Relaxed structures from a DFT study of one Sc atom on free-standing monolayer 1H-MoSe2 with O in place of one Se of the upper face

They can include metastable forms and reference structures, such as a clean host or a free molecule. Learned potentials proposed many of the starting structures, and made any amorphous part.

A slab (Mo27OScSe53, net moment 1 μB), relaxed in r2SCAN+rVV10:
82
Lattice="14.8664 8.5831 0 -14.8664 8.5831 0 0 0 17" pbc="T T F"
Se 14.611 8.447 6.616
Se 3.273 5.969 6.846
Se -8.07 8.45 6.845
Se 11.402 8.536 6.84
Se -1.783 14.207 6.84
Se -1.687 2.819 6.914
Se -6.567 5.655 6.947
Se 6.541 5.726 6.941
Se 9.807 5.673 6.898
Se -4.911 8.532 6.947
Se -1.664 8.583 6.938
Se 8.181 8.573 6.916
Se 1.604 8.668 6.947
Se 4.923 8.664 6.947
Se -6.647 11.403 6.941
Se -3.361 11.399 6.917
Se 9.89 11.413 6.927
Se -0.047 11.459 6.928
Se 6.591 11.451 6.938
Se 1.588 14.314 6.914
Se 4.913 2.849 6.999
Se 1.649 2.984 6.97
Se -3.294 5.686 6.951
Se -0.022 5.758 6.955
Se -11.467 8.537 6.969
Se 3.267 11.488 6.95
Se 4.966 14.285 6.954
Mo 11.47 6.634 8.519
Mo 13.061 9.404 8.473
Mo -0.202 15.21 8.473
Mo 3.187 1.851 8.632
Mo -3.314 3.755 8.589
Mo -0.086 3.845 8.599
Mo 6.607 3.826 8.604
Mo 3.26 4.3 8.619
Mo -8.191 6.622 8.614
Mo -4.934 6.626 8.612
Mo -1.664 6.689 8.609
Mo 8.193 6.671 8.579
Mo 1.629 6.778 8.615
Mo 4.918 6.765 8.609
Mo -9.522 9.272 8.619
Mo -6.558 9.477 8.609
Mo -3.302 9.52 8.602
Mo 9.841 9.492 8.57
Mo -0.048 9.578 8.604
Mo 3.261 9.598 8.612
Mo 6.583 9.564 8.601
Mo -5.003 12.36 8.579
Mo -1.735 12.377 8.57
Mo 1.585 12.437 8.589
Mo 4.951 12.397 8.608
Mo 8.261 12.353 8.603
Mo 3.278 15.187 8.599
Sc 1.026 0.605 8.665
O 14.44 8.349 9.595
Se -1.669 2.709 10.202
Se 4.931 2.857 10.236
Se 9.857 5.703 10.216
Se 11.493 8.513 10.208
Se 9.907 11.383 10.248
Se -0.064 11.489 10.248
Se -1.757 14.297 10.208
Se 1.502 14.385 10.201
Se 1.639 3 10.278
Se -6.564 5.645 10.276
Se -3.288 5.662 10.26
Se -0.03 5.747 10.264
Se 6.57 5.737 10.253
Se -11.458 8.519 10.278
Se -4.903 8.54 10.27
Se -1.666 8.591 10.274
Se 8.217 8.566 10.252
Se 1.597 8.677 10.276
Se 4.934 8.667 10.269
Se -6.623 11.422 10.254
Se -3.35 11.434 10.252
Se 6.597 11.445 10.273
Se 3.249 11.506 10.26
Se 4.952 14.284 10.263
Se 3.28 5.979 10.384
Se -8.058 8.451 10.384

A slab (Mo27OScSe53, net moment 1 μB), relaxed in r2SCAN+rVV10:
82
Lattice="14.8664 8.5831 0 -14.8664 8.5831 0 0 0 17" pbc="T T F"
Se 0.614 0.38 5.384
Sc 14.066 8.136 7.028
Se -1.612 2.829 8.233
Se 11.604 8.603 8.228
Se -1.627 14.353 8.229
Se 1.631 14.378 8.234
Se 1.622 2.769 8.286
Se -4.955 2.886 8.266
Se 4.931 2.862 8.301
Se -6.618 5.745 8.283
Se -3.3 5.717 8.279
Se 0.007 5.712 8.282
Se 3.291 5.697 8.297
Se 6.598 5.729 8.295
Se 9.913 5.738 8.277
Se -9.93 5.756 8.282
Se -11.671 8.626 8.286
Se -8.3 8.608 8.297
Se -4.969 8.595 8.291
Se -1.656 8.586 8.281
Se 1.653 8.585 8.283
Se 4.946 8.588 8.291
Se 8.258 8.599 8.277
Se -6.619 11.456 8.295
Se -3.303 11.458 8.277
Se 0.008 11.454 8.267
Se 3.288 11.472 8.279
Se 6.595 11.462 8.28
O 0.012 0.022 8.808
Mo -1.508 0.955 9.898
Mo -6.608 3.83 9.931
Mo -3.28 3.79 9.923
Mo 0 3.781 9.929
Mo -11.605 6.715 9.929
Mo -8.276 6.694 9.944
Mo -4.955 6.678 9.94
Mo -1.65 6.671 9.935
Mo 1.646 6.674 9.944
Mo 8.269 6.694 9.937
Mo 11.592 6.708 9.912
Mo -3.304 9.553 9.938
Mo 0 9.551 9.931
Mo 3.293 9.558 9.94
Mo 6.609 9.551 9.937
Mo 9.938 9.563 9.909
Mo -4.948 12.42 9.938
Mo -1.629 12.431 9.911
Mo 4.94 12.425 9.935
Mo 1.629 12.454 9.923
Mo 0.06 15.406 9.899
Mo 1.481 0.87 9.964
Mo 3.27 3.782 9.957
Mo 6.595 3.823 9.956
Mo 4.944 6.676 9.95
Mo -9.969 9.547 9.957
Mo -6.626 9.549 9.951
Se 11.673 8.625 11.54
Se -1.574 14.403 11.541
Se -1.607 2.796 11.592
Se 1.588 2.774 11.608
Se -4.944 2.864 11.578
Se 4.933 2.863 11.616
Se -6.614 5.733 11.595
Se -3.295 5.701 11.586
Se -0.003 5.704 11.59
Se 3.285 5.707 11.606
Se 6.611 5.74 11.603
Se -9.941 5.751 11.589
Se 9.944 5.756 11.583
Se -11.682 8.594 11.608
Se -8.294 8.597 11.605
Se -4.957 8.593 11.596
Se -1.652 8.589 11.59
Se 1.645 8.595 11.596
Se 4.95 8.6 11.596
Se 8.29 8.611 11.583
Se -6.603 11.461 11.603
Se -3.278 11.48 11.583
Se -0.005 11.476 11.579
Se 3.277 11.485 11.585
Se 6.599 11.464 11.589
Se 1.605 14.4 11.592

A slab (Mo27OScSe53, net moment 1 μB), relaxed in r2SCAN+rVV10:
82
Lattice="14.8664 8.5831 0 -14.8664 8.5831 0 0 0 17" pbc="T T F"
Se 0.59 0.351 5.412
Sc 14.294 8.274 7.305
Se -1.603 2.785 8.233
Se 1.59 2.772 8.24
Se -4.962 2.875 8.242
Se 4.92 2.862 8.247
Se -6.631 5.739 8.244
Se -3.307 5.701 8.246
Se -0.01 5.7 8.249
Se 3.274 5.699 8.249
Se 6.591 5.733 8.247
Se 9.916 5.747 8.247
Se -9.954 5.757 8.249
Se -11.689 8.607 8.24
Se -8.313 8.602 8.249
Se -4.976 8.592 8.247
Se -1.666 8.585 8.244
Se 1.636 8.588 8.244
Se 4.934 8.593 8.247
Se 8.263 8.603 8.247
Se -6.625 11.458 8.247
Se -3.304 11.47 8.247
Se -0.01 11.464 8.242
Se 3.265 11.484 8.246
Se 6.582 11.464 8.244
Se 1.591 14.418 8.233
Se 11.641 8.617 8.255
Se -1.603 14.389 8.255
Mo -1.496 0.921 9.936
Mo 1.447 0.858 9.879
Mo -6.621 3.828 9.898
Mo -3.29 3.78 9.9
Mo -0.012 3.774 9.905
Mo 3.258 3.78 9.907
Mo 6.584 3.823 9.903
Mo -11.623 6.719 9.905
Mo -8.29 6.694 9.901
Mo -4.967 6.675 9.898
Mo -1.662 6.668 9.9
Mo 1.633 6.673 9.901
Mo 4.931 6.676 9.901
Mo 8.256 6.693 9.9
Mo 11.581 6.708 9.906
Mo -9.983 9.548 9.908
Mo -6.638 9.548 9.901
Mo -3.315 9.553 9.898
Mo -0.015 9.551 9.898
Mo 3.279 9.56 9.898
Mo 6.597 9.551 9.898
Mo 9.932 9.559 9.899
Mo -4.961 12.42 9.9
Mo -1.641 12.438 9.899
Mo 4.925 12.426 9.9
Mo 1.61 12.46 9.901
Mo 0.03 15.442 9.937
O 14.846 8.593 11.006
Se -1.633 2.809 11.588
Se 1.596 2.766 11.561
Se -4.96 2.866 11.554
Se 4.921 2.863 11.561
Se -6.627 5.736 11.555
Se -3.312 5.704 11.551
Se -0.012 5.706 11.555
Se 3.276 5.704 11.557
Se 6.593 5.736 11.556
Se 9.917 5.747 11.554
Se -9.95 5.753 11.555
Se -11.692 8.615 11.561
Se -8.308 8.601 11.557
Se -4.973 8.592 11.551
Se -1.667 8.587 11.553
Se 1.635 8.592 11.555
Se 4.936 8.596 11.551
Se 8.267 8.606 11.551
Se 11.623 8.599 11.57
Se -6.621 11.458 11.556
Se -3.299 11.472 11.551
Se -0.017 11.471 11.554
Se 3.266 11.479 11.551
Se 6.584 11.462 11.553
Se -1.627 14.382 11.571
Se 1.597 14.38 11.588
